Simulation summary

Compound	Space group	System	Method	Result
ordered Cd0.5Zn0.125Hg0.375Se0.5Te0.5	Cm	-	PBEsol	calculated density 6.594 g/cm³; mean NN distance 2.659 Å; cell parameter a 29.04 Å; b lattice parameter 4.420 Å; c-axis lattice parameter 7.655 Å; conventional-cell β 95.09 deg
K3TeH	Pm-3m	bismuth-on-tellurium substitution, 1/8 substitution	HSE06	computed largest gap near E_F 2.008 eV; computed electronic gap between occupied and empty levels 0.678 eV; net spin magnetisation per cell 1 μ_B
Li2VF6	P4_2/mnm	lead-on-lithium substitution, 1/8 substitution	PBE0	computed electronic gap between occupied and empty levels 0.657 eV; net spin magnetisation per cell 5 μ_B; largest on-site spin moment 1.462 μ_B
ordered In0.2Al0.8P0.4Sb0.6	Cm	-	HSE06	heat of formation -0.37 eV/atom